When ScZrSnN [P6<sub>3</sub>mc] is calculated with MS2 (remark: doubtful: it includes the strain energy of another functional's geometry), the E<sub>form</sub> is -1.33 eV atom⁻¹.